{"formula": "Cu1 Mg3 Rh2", "sg": "P4/mmm", "case": "(101)-oriented surface, 11.9 Å thick film", "xc": "PET-OMAD-S (machine-learned potential)", "specific surface energy [J m⁻²]": 1.7}
{"formula": "PbFCl-type NdSF", "case": "(001)-oriented surface, 13.6 Å thick film", "xc": "PBEsol", "remark": "doubtful: the run may have ended in a false, metastable or unconverged electronic or spin state", "specific surface energy [J m⁻²]": 1.0}
{"formula": "Fe1 Ir2 Rh1", "sg": "I4/mmm", "case": "(100)-oriented surface, 5.7 Å thick film", "xc": "HSE03", "remark": "doubtful: it includes the strain energy of another functional's geometry", "specific surface energy [J m⁻²]": 2.9}
{"formula": "CaAl2O4", "sg": "P21/m", "case": "(010) surface, 7.5 Å film", "xc": "PET-OMat-S (machine-learned potential)", "specific surface energy [J m⁻²]": 0.9}
{"formula": "Ir1 P1 Te1", "sg": "P2_1/c", "case": "(001)-oriented surface, 12.1 Å thick film", "xc": "PBEsol", "specific surface energy [J m⁻²]": 1.1}
{"formula": "NiAs-type NbS", "sg": "P6_3/mmc", "case": "(10-10)-oriented surface, 11.3 Å thick film", "xc": "HSE12s", "remark": "doubtful: it includes the strain energy of another functional's geometry", "specific surface energy [J m⁻²]": 0.8}
{"formula": "CaYCu2Ga4", "sg": "Amm2", "case": "(110) surface, 8.9 Å film", "xc": "PBEsol", "specific surface energy [J m⁻²]": 1.4}
{"formula": "Al6 Ni1 Rh3", "sg": "P3m1", "case": "(11-20)-oriented surface, 6.2 Å thick film", "xc": "WC", "remark": "doubtful: it includes the strain energy of another functional's geometry", "specific surface energy [J m⁻²]": 1.8}
{"formula": "Co1 Ru2 Sc3", "sg": "Cmmm", "case": "(010)-oriented surface, 13.3 Å thick film", "xc": "PBEsol", "specific surface energy [J m⁻²]": 2.1}
{"formula": "Co1 Ge1 Mn1", "sg": "P-62m", "case": "(10-10)-oriented surface, 15.8 Å thick film", "xc": "MACE-MPA-0 (machine-learned potential)", "specific surface energy [J m⁻²]": 1.7}
{"formula": "Co2 Fe1 Ni2", "sg": "R3m", "case": "(11-20)-oriented surface, 7.4 Å thick film", "xc": "vdW-DF2", "remark": "doubtful: it includes the strain energy of another functional's geometry", "specific surface energy [J m⁻²]": 1.8}
{"formula": "K2 Mg1 Sn1 Te4", "sg": "I-42m", "case": "(100)-oriented surface, 8.6 Å thick film", "xc": "SOGGA", "specific surface energy [J m⁻²]": 0.2}
{"formula": "MgPbSSe", "sg": "P-6m2", "case": "(11-20) surface, 10.0 Å film", "xc": "LDA", "remark": "doubtful: it includes the strain energy of another functional's geometry", "specific surface energy [J m⁻²]": 0.7}
{"formula": "Cs1 F1 H2 Na2", "sg": "Immm", "case": "(010)-oriented surface, 11.5 Å thick film", "xc": "PBEsol+D3", "remark": "doubtful: it includes the strain energy of another functional's geometry", "specific surface energy [J m⁻²]": 0.4}
{"formula": "Au1 Pt2 Sr6", "sg": "P-31m", "case": "(11-20)-oriented surface, 7.4 Å thick film", "xc": "HISS", "remark": "doubtful: it includes the strain energy of another functional's geometry", "specific surface energy [J m⁻²]": 0.6}
{"formula": "Al2 Ba3 Sn2", "sg": "Immm", "case": "(100)-oriented surface, 4.6 Å thick film", "xc": "r2SCAN", "specific surface energy [J m⁻²]": 0.7}
{"formula": "Sn1 V8", "sg": "I4/mmm", "case": "(101)-oriented surface, 5.8 Å thick film", "xc": "LDA", "remark": "doubtful: it includes the strain energy of another functional's geometry", "specific surface energy [J m⁻²]": 2.7}
{"formula": "Fe3Ni4", "sg": "Immm", "case": "(001) surface, 8.7 Å film", "xc": "r2SCAN", "specific surface energy [J m⁻²]": 2.5}
{"formula": "Al1 Ba2 Ga1 Pd6", "sg": "R-3", "case": "(11-20)-oriented surface, 6.6 Å thick film", "xc": "HISS", "remark": "doubtful: it includes the strain energy of another functional's geometry", "specific surface energy [J m⁻²]": 1.0}
{"formula": "Mn2 S4 Ti1", "sg": "C2/m", "case": "(010)-oriented surface, 8.2 Å thick film", "xc": "PBEsol", "specific surface energy [J m⁻²]": 0.9}
{"formula": "Co2 Rh1 Sc3", "sg": "P4/mmm", "case": "(101)-oriented surface, 5.9 Å thick film", "xc": "HSE06", "remark": "doubtful: it includes the strain energy of another functional's geometry", "specific surface energy [J m⁻²]": 2.1}
{"formula": "Cd1 Te1", "sg": "P4_2/mnm", "case": "(001)-oriented surface, 11.5 Å thick film", "xc": "r2SCAN", "specific surface energy [J m⁻²]": 0.3}
{"formula": "Al1 Ba1 Pd1 Zn1", "sg": "R3m", "case": "(11-20)-oriented surface, 6.5 Å thick film", "xc": "r²SCAN+SOC", "specific surface energy [J m⁻²]": 0.8}
{"formula": "Sc2SnO2", "sg": "I4/mmm", "case": "(100) surface, 5.3 Å film", "xc": "r2SCAN", "specific surface energy [J m⁻²]": 1.0}
{"formula": "Ba1 Ca2 O1 Sb2 Sr1", "sg": "I4mm", "case": "(100)-oriented surface, 9.6 Å thick film", "xc": "PBEsol", "specific surface energy [J m⁻²]": 0.9}
{"formula": "Ba1 La2 O6 Sn1", "sg": "P2_1/c", "case": "(001)-oriented surface, 4.4 Å thick film", "xc": "r2SCAN", "specific surface energy [J m⁻²]": 1.4}
{"formula": "Ba1 Si2 Zn2", "sg": "I4/mmm", "case": "(100)-oriented surface, 6.7 Å thick film", "xc": "BEEF-vdW", "specific surface energy [J m⁻²]": 0.8}
{"formula": "Cu1 Ti3", "sg": "P4/mmm", "case": "(110)-oriented surface, 4.0 Å thick film", "xc": "PBEsol", "specific surface energy [J m⁻²]": 1.9}
{"formula": "half-Heusler ZrIrAs", "case": "(110)-oriented surface, 17.2 Å thick film", "xc": "SevenNet-l3i5 (machine-learned potential)", "specific surface energy [J m⁻²]": 1.3}
{"formula": "Ag1 Co1 Hf4", "sg": "P4/mmm", "case": "(110)-oriented surface, 4.5 Å thick film", "xc": "PBEsol", "specific surface energy [J m⁻²]": 1.9}
{"formula": "CrIr2Pd", "sg": "R-3m", "case": "(11-20) surface, 13.4 Å film", "xc": "SevenNet-l3i5 (machine-learned potential)", "specific surface energy [J m⁻²]": 2.1}
{"formula": "AlBAs2", "sg": "P-4m2", "case": "(100) surface, 16.4 Å film", "xc": "r2SCAN", "specific surface energy [J m⁻²]": 0.8}